Calculated properties

crystal & space group & case & method & remark & density of states within about 0.4 eV of the Fermi energy [states/eV per atom] \\
\hline
Cu1 Ir1 Rh1 Si1 & F-43m & Cu_Rh×, calculated in a cell of 32 atoms & HSE & doubtful: the average over energy may be far from the value at the Fermi level itself, and can even change the other way & 0.213 \\
Mn2 Nb1 V1 & P4/mmm & Mg_Mn, x_Mg = 6.25% & r²SCAN & - & 0.452 \\